fluorine substituting for oxygen in amorphous indium zinc oxide with In:Zn = 1:3 was studied in hybrid DFT (HSE06) (remark: a learned potential made the glass; not checked against measurements; the sites that gave a value needn't be typical), where its SD over sites of the energy of incorporation from ½F2 into an existing oxygen vacancy (charge 0 before, +1 after, Fermi level at the conduction band edge) equals 0.31 eV.

chlorine substituting for oxygen in amorphous indium zinc oxide with In:Zn = 2:1 was studied in HISS (remark: a learned potential made the glass; not checked against measurements; the sites that gave a value needn't be typical), where its SD over sites of the energy of incorporation from ½Cl2 into an existing oxygen vacancy (charge 0 before, +1 after, Fermi level at the conduction band edge) equals 0.29 eV.